When inverse perovskite La3InO is calculated with LDA, the density of states within about 0.4 eV of the Fermi level is 0.735 states/eV per atom.

When a neutral vacant Ti site (site 4 of 5) in tetragonal Ti12AgZn3 (No. 123) (supercell of 32 atoms) is calculated with r2SCAN+SOC, the density of states within about 0.4 eV of the Fermi level is 1.287 states/eV per atom.

We ran rev-vdW-DF2 on monoclinic ZrW2MoSe5S3 (No. 6) and found that its density of states within about 0.4 eV of the Fermi level is 0.341 states/eV per atom and its energy of mixing from ZrW2MoS8 and ZrW2MoSe8 in the Pmm2 structure is 10.21 meV/atom.

When Cd substituting for Al (10-fold site) in LaAl (Cmcm) (1 in 16) is calculated with PBEsol, the density of states within about 0.4 eV of the Fermi level is 0.710 states/eV per atom.

When Te substituting for As in Rb4PtAs2 (R-3m) (1 in 8) is calculated with r2SCAN+SOC, the density of states within about 0.4 eV of the Fermi level is 0.614 states/eV per atom.

When Hf4C2SO (C2/m) is calculated with PBEsol, the density of states within about 0.4 eV of the Fermi level is 0.266 states/eV per atom.

When tetragonal ScHfRh6 (No. 123) is calculated with SG4, the density of states within about 0.4 eV of the Fermi level is 0.984 states/eV per atom.

We ran MGGAC on cubic Laves phase YbFe2 (No. 227) (remark: 4f moments left out) and found that its density of states within about 0.4 eV of the Fermi level is 1.223 states/eV per atom, its spin polarisation near the Fermi level is -78.76 % and its largest spin moment on one atom is 2.667 μB.

We ran SOGGA11 on a neutral V-on-Fe antisite in VFe2Pt9 (P4/mmm) (48-atom cell) and found that its density of states within about 0.4 eV of the Fermi level is 1.191 states/eV per atom, its spin polarisation near the Fermi level is -18.74 %, its net spin moment of the cell is 34.17 μB and its largest spin moment on one atom is 3.305 μB.

We ran r2SCAN+SOC on Nb8Ge (Fmmm) and found that its density of states within about 0.4 eV of the Fermi level is 0.948 states/eV per atom.

We ran r2SCAN on a neutral vacant Ge site (site 1 of 2) in monoclinic Ge2Si3C3 (No. 6) (supercell of 32 atoms) and found that its density of states within about 0.4 eV of the Fermi level is 0.133 states/eV per atom.

When a Hf dopant on a Zr site (site 1 of 2) in monoclinic ordered Zr0.8Ti0.2C (No. 12) (substituted fraction x = 1/12) is calculated with MS-B86bl, the density of states within about 0.4 eV of the Fermi level is 0.154 states/eV per atom.